| Compound | Space group | Method | Result |
|---|---|---|---|
| orthorhombic Ti2AgLa5O7S5 | Pnma, no. 62 | r2SCAN | O p-orbital contribution to the top of the valence band 3 % |
| monoclinic Hg5Ba4O8I2 | C2/m, no. 12 | r2SCAN | O p-orbital contribution to the top of the valence band 81 % |
| BaCu2O2 | I41/amd | r2SCAN | O p-orbital contribution to the top of the valence band 20 %; Cu d character of the valence band edge 63 % |
| tetragonal NiCs2O2 | I4/mmm, no. 139 | r2SCAN | O p-orbital contribution to the top of the valence band 32 % |